HSE06 gives VNi3 [P63/mmc] a C33 of 411.7 GPa, a C44 of 72.30 GPa, a Poisson's ratio νH in the Hill approximation of 0.310, a polycrystalline longitudinal elastic wave velocity vl of 6.559 km/s, a polycrystalline shear wave velocity of 3.442 km/s and a θD from the mean sound velocity of 518.8 K.